Within HSE06, an interstitial H atom in amorphous InGaSnZnO of composition In:Ga:Sn:Zn = 2:1:1:2 (mean over samples, Fermi level at the conduction band minimum, against ½H2) (remark: a learned potential made the glass; not checked against measurements) is found to have a formation energy at the most stable site (charge +1) of -1.24 eV and a formation energy at the most stable site (charge -1, counting only the hydride at -1) of 0.99 eV.
Within HSE06 (relaxed in HSE06), amorphous indium gallium zinc oxide (In:Ga:Zn = 3:1:1 in atomic ratio) with interstitial hydrogen (168-atom sample no. 2, Fermi level at the conduction band minimum, against ½H2) (remark: a learned potential made the glass; not checked against measurements) is found to have a formation energy at the most stable site (charge -1, counting only the hydride at -1) of 0.80 eV.
Within HSE06 (relaxed in HSE06), interstitial hydrogen in amorphous tin zinc oxide (Sn:Zn = 1:1) (155-atom sample no. 6, Fermi level at the conduction band minimum, against ½H2) (remark: a learned potential made the glass; not checked against measurements; includes a lasting rearrangement of the glass) is found to have a formation energy at the most stable site (charge -1, as a hydroxyl beside two trapped electrons) of 0.70 eV.
Within DD-PBE0, interstitial hydrogen in amorphous indium germanium oxide (In:Ge = 5:1) (155-atom sample no. 6, Fermi level at the conduction band minimum, against ½H2) (remark: a learned potential made the glass; not checked against measurements) is found to have a formation energy at the most stable site (charge +1) of -1.10 eV and a formation energy at the most stable site (charge -1, counting only the hydride at -1) of 0.76 eV.
Within DD-PBE0, oxygen vacancy in amorphous In–Ga–Zn–O (In:Ga:Zn = 2:1:1) (171-atom sample no. 2, Fermi level at the conduction band minimum, against ½O2) (remark: a learned potential made the glass; not checked against measurements) is found to have a formation energy at the most stable site (charge +2) of 2.39 eV.
Within HISS, interstitial H in amorphous In-Ga-Mg oxide (In:Ga:Mg = 1:1:1) (154-atom sample no. 2, Fermi level at the conduction band minimum, against ½H2) (remark: a learned potential made the glass; not checked against measurements; includes a lasting rearrangement of the glass) is found to have a formation energy at the most stable site (charge -1, as a hydroxyl beside two trapped electrons) of -0.40 eV.
Within HSE06, amorphous indium hafnium zinc oxide (In:Hf:Zn = 3:1:2 in atomic ratio) with interstitial hydrogen (145-atom sample no. 3, Fermi level at the conduction band minimum, against ½H2) (remark: a learned potential made the glass; not checked against measurements) is found to have a formation energy at the most stable site (charge +1) of -0.94 eV and a formation energy at the most stable site (charge -1, counting only the hydride at -1) of 0.41 eV.
Within HISS, amorphous indium tin zinc oxide (In:Sn:Zn = 3:1:2 in atomic ratio) with interstitial hydrogen (145-atom sample no. 5, Fermi level at the conduction band minimum, against ½H2) (remark: a learned potential made the glass; not checked against measurements) is found to have a formation energy at the most stable site (charge +1) of -1.18 eV, a formation energy at the most stable site (charge -1, counting only the hydride at -1) of 0.85 eV and a formation energy at the most stable site (charge -1, as a hydroxyl beside two trapped electrons) of 0.22 eV.
Within HSE06 (relaxed in HSE06), amorphous indium gallium zinc oxide (In:Ga:Zn = 3:2:1 in atomic ratio) with interstitial hydrogen (174-atom sample no. 3, Fermi level at the conduction band minimum, against ½H2) (remark: a learned potential made the glass; not checked against measurements; includes a lasting rearrangement of the glass) is found to have a formation energy at the most stable site (charge -1, as a hydroxyl beside two trapped electrons) of 0.48 eV.
amorphous indium gallium zinc oxide (In:Ga:Zn = 1:1:2 in atomic ratio) with interstitial hydrogen (162-atom sample no. 7, Fermi level at the conduction band minimum, against ½H2) was studied in HISS (remark: a learned potential made the glass; not checked against measurements), where its formation energy at the most stable site (charge +1) equals -0.62 eV.
Within HISS, interstitial hydrogen in amorphous indium silicon oxide (In:Si = 5:1) (155-atom sample no. 3, Fermi level at the conduction band minimum, against ½H2) (remark: a learned potential made the glass; not checked against measurements) is found to have a formation energy at the most stable site (charge +1) of -1.05 eV and a formation energy at the most stable site (charge -1, counting only the hydride at -1) of -0.01 eV.
Within HISS, amorphous indium gallium zinc oxide (In:Ga:Zn = 10:1:1 in atomic ratio) with interstitial hydrogen (177-atom sample no. 7, Fermi level at the conduction band minimum, against ½H2) (remark: a learned potential made the glass; not checked against measurements; includes a lasting rearrangement of the glass) is found to have a formation energy at the most stable site (charge -1, as a hydroxyl beside two trapped electrons) of -0.59 eV.
amorphous indium gallium zinc oxide (In:Ga:Zn = 5:1:6 in atomic ratio) with interstitial hydrogen (162-atom sample no. 3, Fermi level at the conduction band minimum, against ½H2) was studied in HSE06 (remark: a learned potential made the glass; not checked against measurements), where its formation energy at the most stable site (charge -1, counting only the hydride at -1) equals 0.76 eV.
Within HISS, amorphous indium gallium zinc oxide (In:Ga:Zn = 4:1:1 in atomic ratio) with interstitial hydrogen (174-atom sample no. 5, Fermi level at the conduction band minimum, against ½H2) (remark: a learned potential made the glass; not checked against measurements; corrected for the glass's own relaxation) is found to have a formation energy at the most stable site (charge +1) of -1.03 eV.
Within HISS, an O vacancy in amorphous Ga-Zn oxide (Ga:Zn = 1:5) (150-atom sample no. 1, Fermi level at the conduction band minimum, against ½O2) (remark: a learned potential made the glass; not checked against measurements) is found to have a formation energy at the most stable site (charge 0) of 3.34 eV.
interstitial H in amorphous SnO2 (156-atom sample no. 2, Fermi level at the conduction band minimum, against ½H2) was studied in r2SCAN (remark: a learned potential made the glass; not checked against measurements; includes a lasting rearrangement of the glass), where its formation energy at the most stable site (charge -1, as a hydroxyl beside two trapped electrons) equals -0.59 eV.